Calculated properties

BEEF-vdW against the same mixture relaxed again gives TiAu6 in C2/m (compare: mixture) an energy in BEEF-vdW above the mixture of its competing phases of 8 meV per atom.
r²SCAN+U gives GeMnO$_5$Sr in C2/c a volume of 12.1 Å³/atom.